Calculated properties

Q: What does PET-MAD-S 1.6+D3(BJ) (machine-learned potential) give for InAlO3 [Cc] (+3% uniaxial strain along [010])?
A: The volume is 15 Å³ per atom.

Q: What does GFN1-xTB (tight binding) give for WTi₄C₅ [R3̄m, no. 166]?
A: The volume is 10 Å³ per atom.

Q: What does DFT (PBE) give for LiNO3 [R-3c]?
A: The volume is 10 Å³ per atom.

Q: What does PET-OMAD-S (machine-learned potential) give for Sn₄GeSeTe₄ [R3m, no. 160] ((0001) plane strained biaxially by +2.4%)?
A: The volume is 29 Å³ per atom.

Q: What does DFT (PBEsol) give for Cd₃SeTe₂ [C2, no. 5] ((001) plane strained biaxially by +3%)?
A: The volume is 29 Å³ per atom.

Task: estimate the MACE-MPA-0 (machine-learned potential) result for Co₂NiCu₂ [Imm2, no. 44] ((010) plane strained biaxially by +1%).
Answer: volume 11 Å³ per atom

Task: estimate the GFN1-xTB (tight binding) result for Pb₄SnTe₅ [C2/m, no. 12] ((100) plane strained biaxially by +0.5%).
Answer: volume 29 Å³ per atom

Q: What does DFT (PBEsol) give for BeCdSi₂P₄ [I4̄, no. 82]?
A: The volume is 19 Å³ per atom.

Task: estimate the r²SCAN+D3(BJ) result for W4S5Se3 [Pm] (+3% biaxial strain in the (001) plane).
Answer: volume 20 Å³ per atom

Q: What does optB88-vdW give for WMoS₄ [P6̄m2, no. 187] (0.5 GPa)?
A: The volume is 18 Å³ per atom.

Q: What does PET-MAD-S 1.6 (machine-learned potential) give for Mg₄GeSiO₈ [P3m1, no. 156] (uniaxial [0001] strain of +1.6%)?
A: The volume is 11 Å³ per atom.

Task: estimate the r2SCAN meta-GGA result for TiTaNb₂Ir₈ [R3m, no. 160].
Answer: volume 16 Å³ per atom